## cubic Co2ScTi (Fm-3m)
r2SCAN results
shear modulus: 77 GPa
tensile modulus: 193 GPa

## hexagonal CCr2Mg (P6_3/mmc)
r2SCAN results
shear modulus: 56 GPa
tensile modulus: 140 GPa